Computed values

Q: What does PBE give for moissanite-6H (CSi) (+1.5% biaxial strain in the (0001) plane, other dimensions held)?
A: The calculated band gap is 1.98 eV.
Experiment gives unstrained CSi (6H, P63mc) a band gap of 3.03 eV (0 K, indirect).